| formula | space group | case | method | remark | result |
|---|---|---|---|---|---|
| amorphous InGaZnO₄ (a-InGaZnO₄) | - | Ga atom (bonded to 5 O; to 6 O without the defect; 3.64 Å from the defect) at an O vacancy holding one H (charge -1; as H on metal; the missing O was bonded to 1 Ga and 3 Zn; nearest metals Zn at 1.6 Å, Zn at 1.8 Å, Ga at 1.9 Å, Zn at 2.0 Å and In at 3.4 Å) | LAK on r²SCAN geometries | such values missed their lab check; a learned potential made the glass; metals trap two of the electrons, and in HSE06 such forms are almost never as stable as charge +1 | ⁷¹Ga QCC (C_Q) 15.3 MHz |
| α-Ge | - | interstitial zinc (Znᵢ), at the measured lattice, charge +1, spin 1/2, about Td symmetry, nucleus: Ge with 4 Ge at 2.45 to 2.51 Å and 1 Zn at 2.57 Å, 2.57 Å from the atom with the most spin, mean of 4 alike | PBEsol on HSE06 geometries | probably depends on the cell's size | spin density integrated over the atom's Voronoi cell 0.021 electrons |
| rock-salt AlN co-doped with 12.5 at.% Zn and 12.5 at.% Ge (cation basis) | - | cell and ions relaxed to zero stress, single Al₃₆Zn₆Ge₆N₄₈ SQS cell | DFT (PBEsol) | the same calculation in r2SCAN+rVV10 missed its lab check | energy referenced to the wurtzite polymorph 353.7 meV per formula unit |
| HI(a) → H(a) + I(a) on the Rh(111) surface predosed with chlorine to a coverage of 7.0 atoms/nm² | - | 1.01 nm² of surface per periodic cell | RPBE//rev-vdW-DF2 | - | Ea,rev (from separately adsorbed products) 1.11 eV |
| adsorbed Pd monomer on fully F-capped Si(111) (one F per topmost Si) | - | - | transition-state theory on r²SCAN+rVV10 | this method missed its lab check on barriers; the adatom is metastable, as it's lower once it enters or rearranges the surface; it lies within the top layers, so is no ordinary adatom; the saddle lies beneath the surface; an idealized termination | rate constant k_hop(25 °C) per path, easiest direction 4.3e+07 s⁻¹; rate constant k_hop(100 °C) per path, easiest direction 4e+08 s⁻¹; rate constant k_hop(250 °C) per path, easiest direction 5e+09 s⁻¹; rate constant k_hop(400 °C) per path, easiest direction 2e+10 s⁻¹ |
| ferroelectric orthorhombic HfO₂ | - | magnesium–nitrogen defect pair (MgHf–NO), charge +3, at a 3-fold site of O, C1 symmetry, local vibrational mode: the 2nd highest of 3, an asymmetric O-N-O stretch | DFT (r2SCAN) | - | KE(defect N)/KE(mode) 0.62; mode kinetic energy fraction on O at 1.26 Å from the defect's N 0.19; mode kinetic energy fraction on O at 1.27 Å from the defect's N 0.18 |
| intermetallic CuAl2 | I4/mcm, No. 140 | bismuth at the aluminum position, Δμi ≤ 0 and vacancy E_f ≥ 0 as the only bounds on the rich limits, no limits from other compounds | PBEsol on r²SCAN geometries | not checked against measurements | dissolution energy of Bi from bulk Bi (Cu-rich) 1.04 eV; dissolution energy of Bi from bulk Bi (Al-rich) 1.30 eV |
| α-cristobalite SiO2(101) with 4.9 single silanols per nm² | - | band of the bend of OH bonded to Si (2 modes per cell) at the reacting site before the step O-HfI3* + H2S → O-HfI2(SH)* + HI (earlier: HfI4 binds at O-H and loses I as HI), 1.6 nm² cell | r²SCAN+rVV10 | such values missed their lab check in r2SCAN+rVV10 | harmonic band position averaged over modes with intensities as weights 877 1/cm |
| C on O's site with added H near the interface of amorphous Al2O3 on amorphous In3GaZn2O8 | - | 2.3 Å into the amorphous In3GaZn2O8 from interface 1 | hybrid DFT (HSE06) | one site in one model; a metastable level; the glass itself may hold the carrier; this method missed its lab check | defect level (0/-1) above EV of a-In₃GaZn₂O₈ 2.18 eV |
| Zr₃Al | No. 221 | oxygen–vacancy defect pair (Oᵢ–V_Zr) | PBEsol + defect scattering theory | not checked against measurements | Δρ0/c in the dilute limit 44.5 μΩ cm per at.% |
| wurtzite GaN | No. 186 | arsenic–manganese defect pair (AsN–MnGa), charge -1, spin 5/2, about C3v symmetry, nucleus: Ga with 3 N at 1.94 to 1.95 Å and 1 As at 2.25 Å, 3.84 Å from the atom with the most spin, mean of 3 alike | r²SCAN on HSE06 geometries | - | nuclear quadrupole coupling constant (NQCC) of gallium-69 -4.92 MHz; spin density integrated over the atom's Voronoi cell 0.017 electrons |
| bond cleavage in CH₃OH* yielding CH₃O* and H* on the (111) facet of Ir after preadsorption of 1.9 C5H4Et per nm² | - | 1.61 nm² of surface per periodic cell | harmonic transition-state theory on RPBE//rev-vdW-DF2 | any barrier to entering the layer is left out | decadic logarithm of the reactive sticking coefficient at 300 °C in the absence of blocking by the layer -13.2 |
| the reaction 1/2 [Cu(iPr-amd)]2(g) + 1/2 [Al(N(CH3)2)3]2(g) + 1/2 H2(g) → Cu(s) + Al(N(CH3)2)2(iPr-amd)(g) + HN(CH3)2(g) | - | iPr-amd: N,N'-diisopropylacetamidinate | ωB97M(2) with measured sublimation enthalpies | the same calculation in ωB97M-V missed its lab check | change in enthalpy on reaction, ΔH, at 298 K -0.24 eV |
| interstitially incorporated H close to where an amorphous Al₂O₃ film meets a single layer of MoS₂ | - | within amorphous Al₂O₃, 2.4 Å off interface 1, attached to 1 O in charge state q = +1, to 1 H in charge state q = -1 | TASK | one site in one model; one charge is only metastable; its depth differs with its charge; the same calculation in HSE06 missed its lab check | trap level Et(+1/0) measured from EV of the MoS₂ monolayer 4.39 eV |
| wurtzite AlN | No. 186 | gallium–nitrogen defect pair (Ga_Al–Nᵢ), charge state +3, C1 symmetry | PBEsol at r²SCAN's lattice | the structure may be metastable in r2SCAN | length of the defect's N-N bond 1.141 Å |
| NiSi₂ | No. 225 | randomly distributed substitutional Cl on Si sites, 2.9 defects per 100 lattice sites, i.e. 4% of the Si sublattice | r²SCAN on PBEsol geometries | many defects may have changed form on relaxing | N(EF) 0.26 states/(eV atom) |